Within DFT-HSE06, Ag on the Nb site (AgNb) in monoclinic barium lanthanum niobium oxide Ba2LaNbO6 [C2/m] (1/4 substitution) is found to have a calculated HOMO-LUMO energy gap ΔEHL of 1.931 eV.
A (100)-oriented surface of tetragonal Nb-Mo-Cr compound Nb6MoCr [I4/mmm] (4.5 Å slab) was studied in DFT-PBEsol (remark: doubtful), where its near-Fermi-level density of states (DOS, window half-width ≈ 0.2 eV) equals 1.393 states/eV per atom.